Calculated properties

solid ZnO [P63mc], etch reaction ZnO(s) + 2 HCOOH(g) → Zn(HCOO)2(g) + H2O(g)
functional: rev-vdW-DF2//r2SCAN+rVV10
remark: only r2SCAN+rVV10 has a lab check's verdict
overall ΔE per removed atom: 0.74 eV

CuCl2 (001), reaction Cu* + 2 Cl* + TMEDA(g) → Cu vacancy + CuCl2(TMEDA)(g) (TMEDA = tetramethylethylenediamine) at a top Cu atom (originally bonded to 4 Cl), surface unit cell of 1.67 nm²
functional: HSE06-D3(BJ)//r2SCAN+rVV10
remark: not checked against measurements; a lower magnetic state may exist; its electronic state is in doubt
overall ΔE per removed atom: 1.77 eV

fluorinated (010)-oriented beta-phase Ga2O3, fluorine areal density 11.6×10¹⁴ cm⁻², reaction Ga* + 3 F* + 2 Hacac(g) → Ga vacancy + GaF(acac)2(g) + 2 HF(g) at a top Ga atom (originally bonded to 3 F and 2 O), surface unit cell of 1.37 nm²
functional: rev-vdW-DF2//r2SCAN+rVV10
remark: r2SCAN+rVV10 missed its lab check on which materials etch; the surface is metastable, as it has a lower form
overall ΔE per removed atom: 3.14 eV

m-ZrO2(-111) fluorinated to 18.0 F per nm², reaction Zr* + 4 F* + C2H6(g) → Zr vacancy + ZrF3(C2H5)(g) + HF(g) at a top Zr atom (originally bonded to already come out onto the surface, 6.4 Å from its site, and has 6 F), with surface reconstruction, 1.33 nm² surface cell
functional: rev-vdW-DF2//r2SCAN+rVV10
remark: r2SCAN+rVV10 missed its lab check on which materials etch; the surface has many rebuilt forms, and lower ones may exist; the surface is metastable, as it has a lower form
overall ΔE per removed atom: 4.39 eV

amorphous ZrF4 model, reaction Zr* + 4 F* + 3 Al(CH3)3(g) → Zr vacancy + ZrF(CH3)3(g) + 3 AlF(CH3)2(g) at a top Zr atom (originally bonded to 6 F), surface unit cell of 1.39 nm²
functional: rev-vdW-DF2//r2SCAN+rVV10
remark: r2SCAN+rVV10 missed its lab check on which materials etch; one site of one small amorphous model
overall ΔE per removed atom: 3.37 eV

solid LaF3 [P-3c1], etch reaction LaF3(s) + 3 H(Me2amd)(g) → La(Me2amd)3(g) + 3 HF(g) (Me2amd = N,N'-dimethylacetamidinate)
functional: HSE06-D3(BJ)//r2SCAN+rVV10
remark: only r2SCAN+rVV10 has a lab check's verdict
overall ΔE per removed atom: 5.92 eV

sixfold-coordinated site on ScF3(100), reaction Sc* + 3 F* + 2 HCl(g) → Sc vacancy + ScFCl2(g) + 2 HF(g) at a top Sc atom (originally bonded to 6 F), surface unit cell of 1.62 nm²
functional: rev-vdW-DF2//r2SCAN+rVV10
remark: r2SCAN+rVV10 missed its lab check on which materials etch; includes a rearrangement of the surface; the vacancy's form may be peculiar to r2SCAN+rVV10
overall ΔE per removed atom: 4.68 eV

amorphous HfO2 with 6.7 F/nm², reaction Hf* + 4 F* + Si(CH3)3(OCH3)(g) → Hf vacancy + HfF3(OCH3)(g) + SiF(CH3)3(g) at a top Hf atom (originally bonded to 5 F and 1 O), surface unit cell of 1.19 nm²
functional: r2SCAN+rVV10
remark: this method missed its lab check on which materials etch; one patch of a glass that a learned potential made; the surface is metastable, as it has a lower form
overall ΔE per removed atom: 4.13 eV

m-HfO2(-111) fluorinated to 18.3 F per nm², reaction Hf* + 4 F* + 4 Sn(acac)2(g) → Hf vacancy + Hf(acac)4(g) + 4 SnF(acac)(g) at a top Hf atom (originally bonded to already come out onto the surface, 6.3 Å from its site, and has 6 F), with surface reconstruction, 1.31 nm² surface cell
functional: HSE06-D3(BJ)//r2SCAN+rVV10
remark: r2SCAN+rVV10 missed its lab check on which materials etch; the surface has many rebuilt forms, and lower ones may exist; the surface is metastable, as it has a lower form
overall ΔE per removed atom: 1.78 eV

α-AlF3(01-12) decorated with a single added AlF3 unit, reaction Al* + 3 F* + 2 SiH4(g) → AlH2F(g) + 2 SiH3F(g) at the added Al atom (originally bonded to 5 F), surface unit cell of 1.92 nm²
functional: rev-vdW-DF2//r2SCAN+rVV10
remark: r2SCAN+rVV10 missed its lab check on which materials etch
overall ΔE per removed atom: 3.94 eV

solid HfF4 [C2/c], etch reaction HfF4(s) + Hhfac(g) → HfF3(hfac)(g) + HF(g)
functional: rev-vdW-DF2//r2SCAN+rVV10
remark: only r2SCAN+rVV10 has a lab check's verdict
overall ΔE per removed atom: 1.96 eV

solid InF3 [R-3c], etch reaction InF3(s) + H2(g) → InHF2(g) + HF(g)
functional: r2SCAN+rVV10
overall ΔE per removed atom: 3.75 eV